Simulation summary

## BCo2Fe, (010) film, about 10 Å thick, with Mn for the outermost Co
r2SCAN results
magnetization M: 1.8 Bohr magnetons per atom

## Ag2Cu3Pd6 [R-3m, no. 166], Pt_Pd (next to 6 Cu and 6 Pd), 5.56% Pt
r2SCAN results
lattice parameter a: 2.758 angstrom
cell length c: 72.48 angstrom
average nearest-neighbor distance at the 12-coordinate dopant site: 2.686 angstrom
relative change in volume per atom: 0.007 %

## InLi2Mg [Fm-3m, no. 225]
PBEsol results
mean atomic volume: 18 Å³ per atom

## PdPtAs4 [P21/c]
r2SCAN results
mean atomic volume: 18 Å³ per atom

## Pb4SSeTe2 [C2/m], (010) surface, 4.4 Å film
HSE06 results
calculated VBM–CBM gap: 2.0 eV

## CN2Sc6 [C2/m, no. 12]
PBEsol results
B0: 100 GPa

## FeCo2Pt, (100) film, about 7 Å thick
v2-sregTM results
magnetization M: 1.7 Bohr magnetons per atom

## RbAg3Se2 [P-3m1], Br substituting for Se, 1 in 12
HSE06 results
lattice parameter a: 5.967 angstrom
cell length c: 6.613 angstrom
average nearest-neighbor distance at the 3-coordinate dopant site: 2.950 angstrom
relative change in volume per atom: 1.098 %

## Mg2GaHg5Te8 [I-42m], far pair
CHGNet 0.3.0 (machine-learned potential) results
remark: doubtful: it relaxed to a cell whose proportions differ from the given one's by over 8%
energy change ΔE on forming the pair from isolated defects: 0.065 eV

## MgPbSn2Te4 [P2/m, no. 10]
r2SCAN+rVV10 results
calculated energy of the lowest unoccupied state relative to the highest occupied state: 0.110 eV

## Al9Cu2Ir [P4/mmm, no. 123], Sn_Al (site 4 of 4), 1 in 36
PBEsol results
mean density of states in a window of roughly ±0.4 eV centred on EF: 0.344 states/eV per atom

## ClHSc [R-3m, no. 166], V_H⁰, 24-atom cell, from the pure elements
rVV10 results
formation enthalpy: 1.0 eV

## PtS7Sn3Te [R3m, no. 160], Nb_Pt, 1 in 4
r2SCAN results
total magnetization of the cell: 1 μB
largest single-site spin moment (m_max): 0.556 μB

## AgCl3Na2 [C2/m, no. 12]
r2SCAN results
lattice parameter a: 6.822 angstrom
lattice constant b: 11.77 angstrom
cell length c: 3.957 angstrom

## Fe2MnNi7Pd2 [P-4m2, no. 115], Co_Pd, 1 in 8
r2SCAN+rVV10 results
remark: doubtful: it includes the strain energy of another functional's geometry
ΔE_sub: 0.2 eV

## Cs2Li3I5 [C2/m], (010) surface, 7.0 Å film
HSE03+SOC results
calculated Eg (direct): 4.052 eV

## cubic Mg3N2, Ge_Mg, 1 in 24
r2SCAN results
ΔE_sub: 3.5 eV

## Pt [Fm-3m], Pb substituting for Pt, 1 in 27
r2SCAN results
lattice parameter a: 3.961 angstrom
average nearest-neighbor distance at the 12-coordinate dopant site: 2.821 angstrom
relative change in volume per atom: 1.621 %

## B2CLa [R-3m, no. 166]
r2SCAN results
mean atomic volume: 13 Å³ per atom

## Al5P2Sb3 [I-4m2, no. 119]
PBEsol results
formation energy: -0.2 eV per atom

## Pb5S2Se2Te [Cm, no. 8], Li_i⁰, 30-atom cell
HSE06 results
calculated maximum bandgap in the neighbourhood of the Fermi energy: 0.879 eV
calculated energy of the lowest unoccupied state relative to the highest occupied state: 0.000 eV

## IrO4Rb4(010) surface [C2/m, no. 12], 12.9 Å film
r2SCAN results
remark: doubtful: two programs disagree under PBEsol
surface energy: 0.6 J/m2

## Hf3Ni4As4 [P1]
optB88-vdW results
mean density of states in a window of roughly ±0.4 eV centred on EF: 0.351 states/eV per atom

## Cu2Se2Sr(11-20) surface [P-3m1, no. 164], 6.2 Å film
WC results
CBM depth below vacuum: 2.8 eV

## Pb6S5Te [P-3m1, no. 164], Cl_S (site 2 of 3), 1 in 15
r2SCAN results
lattice parameter a: 4.293 angstrom
cell length c: 21.20 angstrom
average nearest-neighbor distance at the 6-coordinate dopant site: 3.167 angstrom
relative change in volume per atom: 0.988 %

## Ga2InTe3 [Cm, no. 8], sheet, 2 layers
r2SCAN+D3(BJ) results
CBM effective mass: 0.28 m₀

## GePtSn(110) surface [F-43m, no. 216], 8.8 Å film
optB88-vdW results
mean density of states in a window of roughly ±0.2 eV centred on EF: 0.357 states/eV per atom

## WMn2Al [Fm-3m], (110) surface, 4.1 Å film
LDA results
magnetization M: 0.7 Bohr magnetons per atom

## ilmenite CdSnO3 [R-3]
DD-r2SCANH results
calculated maximum bandgap in the neighbourhood of the Fermi energy: 3.733 eV
calculated energy of the lowest unoccupied state relative to the highest occupied state: 3.733 eV
measured: band gap = 3.07 eV (ilmenite)

## La2Mg3Zn3 [R3m, no. 160], Ni_Zn (site 1 of 3), 1 in 12
r2SCAN results
mean density of states in a window of roughly ±0.4 eV centred on EF: 0.435 states/eV per atom

## Pt3S4Se4Sn [Cm, no. 8], S_Pt⁰ (next to 3 S and 3 Se), 36-atom cell, from the pure elements
TM results
remark: doubtful: it includes the strain energy of another functional's geometry
formation enthalpy: 2.3 eV

## Ca2Pd3PtSi4 [C222, no. 21]
r2SCAN results
mean density of states in a window of roughly ±0.4 eV centred on EF: 0.409 states/eV per atom